{"compound": "Mg2ZnS2Se", "space_group": "Cmc21", "system": "Cu substituting for Zn, 1 in every 8 substituted", "method": "r2SCAN+D4", "total magnetic moment per cell [μ_B]": 1, "largest atomic spin magnetic moment [μ_B]": 0.437}
{"compound": "Mg2CuGaS4", "space_group": "I-42m", "system": "Pt substituting for Cu, 1 in 5", "method": "PBEsol", "total magnetic moment per cell [μ_B]": 1, "largest atomic spin magnetic moment [μ_B]": 0.409}
{"compound": "Rb2KTeH", "space_group": "P4/mmm", "system": "neutral H vacancy, 40-atom host supercell", "method": "r2SCAN", "total magnetic moment per cell [μ_B]": 1, "largest atomic spin magnetic moment [μ_B]": 0.023}
{"compound": "CaCuF5 (calcium copper fluoride)", "space_group": "P-1", "system": "La substituting for Ca, 1 in every 4 substituted", "method": "HSE03", "remark": "not the ground state", "total magnetic moment per cell [μ_B]": 7, "largest atomic spin magnetic moment [μ_B]": 1.246}
{"compound": "Al2AsSb", "space_group": "P3m1", "system": "neutral As vacancy (site 2 of 2), 32-atom host supercell", "method": "r2SCAN+D3(BJ)-ATM", "remark": "doubtful: the moment doesn't fit the electron count, so bands are partly filled on this k-mesh", "total magnetic moment per cell [μ_B]": 0.778, "largest atomic spin magnetic moment [μ_B]": 0.087}
{"compound": "Pt-Ni-Ga compound Pt2NiGa", "space_group": "P4/mmm", "system": "Al substituting for Ga, 1 in every 8 substituted", "method": "PBEsol", "remark": "doubtful: the cells may be in different spin or electronic states, so their differences needn't come from the stated change", "total magnetic moment per cell [μ_B]": 3.585}
{"compound": "RbK2TeH", "space_group": "P4/mmm", "system": "As substituting for Te, 1 in every 8 substituted", "method": "PBEsol+SOC", "total magnetic moment per cell [μ_B]": 0.969, "largest atomic spin magnetic moment [μ_B]": 0.295, "largest absolute orbital contribution to an atom's magnetic moment [μ_B]": 0.114}
{"compound": "RbAg3Te2 (rubidium silver telluride)", "space_group": "P-3m1", "system": "neutral H in an interstitial position, 36-atom host supercell", "method": "r2SCAN+rVV10", "total magnetic moment per cell [μ_B]": 1, "largest atomic spin magnetic moment [μ_B]": 0.199}
{"compound": "Sr-Bi compound Sr3Bi2", "space_group": "R-3", "system": "Te substituting for Bi, doped with 16.7% tellurium", "method": "optB88-vdW", "remark": "doubtful", "total magnetic moment per cell [μ_B]": 0.000, "largest atomic spin magnetic moment [μ_B]": 0.000}
{"compound": "CdBiS2Cl", "space_group": "C2/m", "system": "neutral Bi-on-Cd antisite (next to 6 S), 30-atom host supercell", "method": "r2SCAN+D3(BJ)", "remark": "doubtful", "total magnetic moment per cell [μ_B]": 1}
{"compound": "SrAl2S4 (strontium aluminum sulfide)", "space_group": "Cccm", "system": "neutral Sr vacancy, 28-atom host supercell", "method": "PBEsol", "remark": "doubtful: the moment doesn't fit the electron count, so bands are partly filled on this k-mesh", "total magnetic moment per cell [μ_B]": 1.749, "largest atomic spin magnetic moment [μ_B]": 0.305}
{"compound": "Cs2TlTiCl6 (cesium thallium titanium chloride)", "space_group": "Fm-3m", "system": "Pt substituting for Ti, 1 in every 4 substituted", "method": "r2SCAN", "remark": "doubtful: the cell's symmetry or starting geometry may have kept it from a lower structure", "total magnetic moment per cell [μ_B]": 4, "largest atomic spin magnetic moment [μ_B]": 0.832}
{"compound": "Ti-Cr-Ir compound Ti2CrIr", "space_group": "P4/mmm", "system": "Mn substituting for Cr, doped with 25% manganese", "method": "PBEsol", "remark": "doubtful", "total magnetic moment per cell [μ_B]": 0.793, "largest atomic spin magnetic moment [μ_B]": 0.316}
{"compound": "Al7PAs6", "space_group": "R3m", "system": "neutral As vacancy (site 6 of 6), 42-atom host supercell", "method": "WC", "remark": "doubtful: the moment doesn't fit the electron count, so bands are partly filled on this k-mesh", "total magnetic moment per cell [μ_B]": 0.770, "largest atomic spin magnetic moment [μ_B]": 0.070}
{"compound": "Co-Ni-Cu compound Co4NiCu", "space_group": "R3", "system": "neutral C in an interstitial position, 24-atom host supercell", "method": "PBEsol", "remark": "doubtful", "total magnetic moment per cell [μ_B]": 26.17}
{"compound": "YPd3Se4", "space_group": "Pm-3n", "system": "neutral O interstitial, 32-atom cell", "method": "r2SCAN", "remark": "doubtful: the moment doesn't fit the electron count, so bands are partly filled on this k-mesh", "total magnetic moment per cell [μ_B]": 0.618, "largest atomic spin magnetic moment [μ_B]": 0.556}